formula; system; method; remark; solution energy (taking up rock-salt CaO and giving off wurtzite ZnO) [eV per Ca]
a free-standing (0001) film of 7 cation layers cut from wurtzite (P63mc) ZnO; 2×2 cell, with 2 × (OH⁻ added on the positive face and H⁺ added on the negative face), doped with 1 Ca for Zn per 36 Å² cell, dopants in the middle layers; LDA on r2SCAN+rVV10 geometries; not checked against measurements; 0.607